Calculated properties

interstitial-type H defect near the boundary of non-crystalline Y$_{2}$O$_{3}$ on non-crystalline SiO$_{2}$, 3.7 Å into the amorphous Y2O3 from interface 1, bonded to 1 O at charge +1, bonded to 3 Y at charge -1
functional: r2SCAN meta-GGA
remark: one site in one model; a metastable level in HSE06; includes a wider rearrangement of the stack; the H stays a proton, with its electrons on the stack's own atoms; its depth differs with its charge; the same calculation in HSE06 missed its lab check
defect level (+1/0) above E$_{V}$ of a-Y$_{2}$O$_{3}$: 4.11 eV
defect level (0/-1) above E$_{V}$ of a-Y$_{2}$O$_{3}$: 0.34 eV